{"compound": "CaAuSb", "space_group": "P6_3mc", "system": "biaxially strained by +0.8% in the (10-10) plane", "method": "WC", "average DOS within approximately ±0.2 eV of the Fermi level [states/eV per atom]": 0.044, "energy relative to the unstrained structure [meV/atom]": 0.883, "mean in-plane stress (negative in compression) [GPa]": 0.758}
{"compound": "Li7Cu", "space_group": "Cmmm", "system": "strained +4.5% in shear between [010] and [100]", "method": "HISS", "average DOS within approximately ±0.2 eV of the Fermi level [states/eV per atom]": 0.362, "energy relative to the unstrained structure [meV/atom]": 1.411, "shearing stress [GPa]": 0.506}
{"compound": "CoPd5", "space_group": "Cmmm", "method": "DFT (PBEsol)", "average DOS within approximately ±0.2 eV of the Fermi level [states/eV per atom]": 1.420, "spin polarization near E_F [%]": -53.93, "largest on-site spin moment [μB]": 2.109, "MAE per atom (> 0 for easy axis) [meV/atom]": -0.024, "magnetocrystalline anisotropy energy density (positive for an easy axis) [MJ/m³]": -0.271, "orbital moment m_orb of the most strongly magnetic element [μB]": 0.122}
{"compound": "Gd2BiO2", "space_group": "I4/mmm", "system": "+2% biaxial strain in the (001) plane", "method": "DFT (r2SCAN)", "average DOS within approximately ±0.2 eV of the Fermi level [states/eV per atom]": 0.133, "spin polarization near E_F [%]": -2.94, "largest on-site spin moment [μB]": 6.920, "energy relative to the unstrained structure [meV/atom]": 8.970, "mean in-plane stress (negative in compression) [GPa]": 3.332}
{"compound": "LaZrNi2Ge2", "space_group": "P-3m1", "method": "hybrid DFT (HSE06)", "average DOS within approximately ±0.2 eV of the Fermi level [states/eV per atom]": 0.325}
{"compound": "PtPd3Ge4", "space_group": "Pm", "method": "DFT (r2SCAN)", "average DOS within approximately ±0.2 eV of the Fermi level [states/eV per atom]": 0.251}
{"compound": "CoPtIr2Si4", "space_group": "Pm", "method": "r²SCAN+rVV10", "average DOS within approximately ±0.2 eV of the Fermi level [states/eV per atom]": 0.215}
{"compound": "NiAgBi4", "space_group": "P4/mmm", "method": "WC", "average DOS within approximately ±0.2 eV of the Fermi level [states/eV per atom]": 0.418}
{"compound": "HfMnSb", "space_group": "P4/nmm", "system": "cell parameters taken from TiMnSb", "method": "WC", "average DOS within approximately ±0.2 eV of the Fermi level [states/eV per atom]": 0.610}
{"compound": "PdInF6", "space_group": "P-1", "system": "+1.2% uniaxial strain along [100]", "method": "DFT (r2SCAN)", "remark": "doubtful: the average over energy may be far from the value at the Fermi level itself, and can even change the other way", "average DOS within approximately ±0.2 eV of the Fermi level [states/eV per atom]": 0.586}
{"compound": "Sn2Si2CGe3", "space_group": "Cmm2", "system": "strained +3% in shear between [001] and [010]", "method": "hybrid DFT (HSE06)", "average DOS within approximately ±0.2 eV of the Fermi level [states/eV per atom]": 0.060}
{"compound": "Co4Pt5", "space_group": "I4/mmm", "method": "DFT (PBEsol)", "average DOS within approximately ±0.2 eV of the Fermi level [states/eV per atom]": 0.951, "spin polarization near E_F [%]": -48.96, "largest on-site spin moment [μB]": 1.943}